{"compound": "Ba3SrGe2O6", "space_group": "P-3m1", "method": "DFT-PBEsol", "softest optical mode frequency at q = 0 (negative if unstable) [cm⁻¹]": -107.0, "average ε∞": 4.570, "static refractive index n(0) averaged over directions": 2.138, "birefringence Δn (ne − no)": -0.001}
{"compound": "In6P3AsSb2", "space_group": "P3m1", "method": "PET-OMat-S (machine-learned potential)", "softest optical mode frequency at q = 0 (negative if unstable) [cm⁻¹]": 23.29}
{"compound": "Cl4 Cs2 I2 Te1", "space_group": "I4/m", "method": "PET-OMat-S (machine-learned potential)", "softest optical mode frequency at q = 0 (negative if unstable) [cm⁻¹]": 23.17}
{"compound": "Ga1 K1 S4 Sn1", "space_group": "I-4", "method": "DFT-PBEsol", "softest optical mode frequency at q = 0 (negative if unstable) [cm⁻¹]": 67.13}
{"compound": "C14H18Ag2Cl4N2", "space_group": "C2/m", "method": "SevenNet-l3i5+D3(BJ) (machine-learned potential)", "remark": "doubtful: it relaxed to a cell whose proportions differ from the given one's by over 8%", "softest optical mode frequency at q = 0 (negative if unstable) [cm⁻¹]": -246.5}
{"compound": "Al1 B4 N5", "space_group": "Imm2", "method": "DFT-PBEsol", "softest optical mode frequency at q = 0 (negative if unstable) [cm⁻¹]": 292.5, "absorption edge at α = 10 μm⁻¹ [eV]": 6.789, "R(589 nm) [%]": 14.41, "real part of the complex refractive index at 589 nm": 2.224, "extinction coefficient k at 589 nm": 0.000, "real part of the complex refractive index at 193 nm": 2.690}
{"compound": "C8H8Br4", "space_group": "P2_1/c", "system": "under 1.5 GPa pressure", "method": "HSE06+D3(BJ)", "softest optical mode frequency at q = 0 (negative if unstable) [cm⁻¹]": 34.61}
{"compound": "Ag1 Ca2 Co1 Cu1 O2 S2", "space_group": "I-4m2", "method": "PET-OMat-S (machine-learned potential)", "softest optical mode frequency at q = 0 (negative if unstable) [cm⁻¹]": -65.99}
{"compound": "Al1 Hf1 N7 Nb5", "space_group": "I4mm", "method": "MACE-MPA-0 (machine-learned potential)", "softest optical mode frequency at q = 0 (negative if unstable) [cm⁻¹]": -136.3}
{"compound": "Ga2 Se1 Ti6", "space_group": "Fm-3m", "method": "MACE-MPA-0 (machine-learned potential)", "softest optical mode frequency at q = 0 (negative if unstable) [cm⁻¹]": -38.21}
{"compound": "Ga2TeSe", "space_group": "P63mc", "system": "-1.6% biaxial strain in the (0001) plane", "method": "r2SCAN+D3(BJ)", "softest optical mode frequency at q = 0 (negative if unstable) [cm⁻¹]": 17.39}
{"compound": "Co2NiAg", "space_group": "P21/m", "method": "PET-OMat-S (machine-learned potential)", "softest optical mode frequency at q = 0 (negative if unstable) [cm⁻¹]": 49.66}
{"compound": "Cd1 Cl6 In2 Sr1", "space_group": "R3", "method": "DFT-r2SCAN", "softest optical mode frequency at q = 0 (negative if unstable) [cm⁻¹]": 28.41}
{"compound": "Ba2Pt2Pd2P3", "space_group": "I-4m2", "method": "PET-MAD-S 1.6 (machine-learned potential)", "softest optical mode frequency at q = 0 (negative if unstable) [cm⁻¹]": 61.85}
{"compound": "Co2 Fe5 Ni5", "space_group": "C2/m", "method": "MACE-MPA-0 (machine-learned potential)", "softest optical mode frequency at q = 0 (negative if unstable) [cm⁻¹]": 129.6}
{"compound": "CaPdAl6", "space_group": "P4/mmm", "method": "PET-OMAD-S (machine-learned potential)", "softest optical mode frequency at q = 0 (negative if unstable) [cm⁻¹]": 92.24}
{"compound": "F1 Ga1 Se1", "space_group": "P6_3mc", "method": "DFT-r2SCAN", "softest optical mode frequency at q = 0 (negative if unstable) [cm⁻¹]": -47.23}
{"compound": "Ir1 Pd3 Y2", "space_group": "R-3m", "method": "DFT-PBEsol", "softest optical mode frequency at q = 0 (negative if unstable) [cm⁻¹]": 40.89}
{"compound": "MnIn2AlO6", "space_group": "R3", "method": "CHGNet 0.3.0 (machine-learned potential)", "softest optical mode frequency at q = 0 (negative if unstable) [cm⁻¹]": -279.7}
{"compound": "La2GaTe", "space_group": "R-3m", "method": "PET-MAD-S 1.6 (machine-learned potential)", "softest optical mode frequency at q = 0 (negative if unstable) [cm⁻¹]": 83.65}
{"compound": "I2 Sr2 Te1", "space_group": "R-3m", "method": "rVV10", "softest optical mode frequency at q = 0 (negative if unstable) [cm⁻¹]": 45.75}
{"compound": "LiAlSe2", "space_group": "I-42d", "method": "DFT-PBEsol", "softest optical mode frequency at q = 0 (negative if unstable) [cm⁻¹]": 71.90, "average ε∞": 5.111, "static refractive index n(0) averaged over directions": 2.261, "birefringence Δn (ne − no)": 0.051}
{"compound": "NaSnCl3", "space_group": "Cm", "method": "MACE-MPA-0 (machine-learned potential)", "softest optical mode frequency at q = 0 (negative if unstable) [cm⁻¹]": 39.73}
{"compound": "Bi1 O6 P1 Pb1", "space_group": "P312", "method": "DFT-PBEsol", "softest optical mode frequency at q = 0 (negative if unstable) [cm⁻¹]": 70.72}